Computed values

1. C2 N4 Ta3 W3 (space group #156), O-for-N substitution (O_N) (site 3 of 4), 1 out of 16: HSE (remark: doubtful: the cell isn't fully relaxed) substitution energy E_sub 0.45 eV
2. graphite (C) (space group #194), substitutional Al atom (Al_C) (site 1 of 2), 1 out of 48: r²SCAN+rVV10 (remark: doubtful: the moment doesn't fit the electron count, so bands are partly filled on this k-mesh) total magnetic moment per cell 0.778 μB, maximum local spin moment 0.051 μB
3. Zr5Ge3N (space group P63/mcm), P substituting for N, 1 in 4: SG4 (remark: doubtful: it includes the strain energy of another functional's geometry) substitution energy E_sub 1.42 eV
4. B4 Co1 Fe6 Mn1 (space group #35), neutral C interstitial defect (C_i), 36-atom supercell, referenced to the pure elements: GGA-PBEsol formation energy E_f 2.77 eV